Simulation summary

## aluminum-doped 4H-SiC with a doping concentration of 10^17.8 cm⁻³, annealed at 1200 °C after growth at 1200 °C, an anion share of 1 and a hydrogen pressure of 10^−1 bar
r²SCAN results
remark: hydrogen from H2 or its compound with the anion, whichever gives it the lower chemical potential
log10 of the holes per cm³: 17.31
supersaturation: -0.874 eV